r²SCAN run on kotulskite (PdTe), Hf(Pd) defect, 1 in 16 finished: density of states within about 0.4 eV of the Fermi level = 0.533 states/eV per atom
HSE12s run on Ru finished: density of states within about 0.4 eV of the Fermi level = 0.609 states/eV per atom